Task: estimate the LDA on r2SCAN+rVV10 geometries result for a free-standing (100) film of 6 cation layers cut from polar orthorhombic (Pca21) HfO2 (polar axis c, 1×2 cell, bare, doped with 2 Sm for Hf and 1 O vacancy per 51 Å² cell, dopants in the second cation layer) (remark: not checked against measurements).
Answer: Sm doping energy relative to bixbyite Sm2O3 as reactant and monoclinic HfO2 as product 0.403 eV per Sm and change in vacuum-level offset upon doping (face nearer the dopants minus far face) -0.61 eV